* CoCl2* scission to CoCl* + Cl* on Si-terminated CoSi2 (111) precovered by 9.0 Cl nm⁻², A = 1.12 nm²: rev-vdW-DF2 (remark: the saddle has no imaginary mode on a rigid slab; the surface itself rearranges; the layer rearranges into a higher form than its reference, and a lower one may exist; may include a further rebuilding of the surface; the saddle is mainly another motion than the bond's breaking) length of the breaking Co-Cl bond in the transition state 2.44 Å, Bader charge on the adsorbate in the transition state (net) -0.87 e, ZPE correction to the forward barrier -0.01 eV